crystal & symmetry & theory & calculated least direct gap [eV] \\
\hline
BaMoS$_{4}$ & #88 & r²SCAN & 1.38 \\